Calculated properties

When a neutral Cl-site vacancy in CrCdTlCl₆ [P312] (27-atom supercell, referenced to the pure elements) is calculated with r2SCAN, the defect formation enthalpy ΔHf is 2.36 eV.
We ran PET-OMAD-S (machine-learned potential) on a neutral Sr-site vacancy (next to 4 Au and 8 P) in AuSrP [Pmmm] (24-atom supercell, referenced to the pure elements) and found that its defect formation enthalpy ΔHf is 3.36 eV.
We ran PBEsol on a neutral Ni-on-Ir antisite defect in Al₄Ni₂CoIr [R3̄m] (32-atom supercell, referenced to the pure elements) and found that its defect formation enthalpy ΔHf is 0.39 eV.
When a neutral Ga interstitial in AgGa7 [Fm-3m] (32-atom cell, Ag-rich) is calculated with PET-OMat-S (machine-learned potential) (remark: doubtful: the cell, or its vacuum, may be too small for this result), the defect formation enthalpy ΔHf is 0.26 eV.